Calculated properties

We ran HSE06 on La3In5O12 (Ia-3d) and found that its computed band gap is 3.67 eV. We ran r2SCAN on FeCoSn4 (I422, #97) and found that its computed band gap is 0.00 eV.